Simulation summary

DFT (r2SCAN) run on Rb2CoMnSe4 in C2 finished: formation energy = -0.92 eV per atom
DFT (r2SCAN) run on GdTaPt6 in Fm-3m finished: formation energy = -0.85 eV per atom
DFT (r2SCAN) run on LaPdAuInSn in P4/nmm finished: formation energy = -0.80 eV per atom
DFT (r2SCAN) run on Cs2AgSb in Cmcm finished: formation energy = -0.51 eV per atom